DFT results

According to r2SCAN with hybrid band edges, the amorphous Mg0.8Si0.2O1.2/4H-SiC interface (remark: a learned potential made the glass) has a hole barrier of 3.097 eV.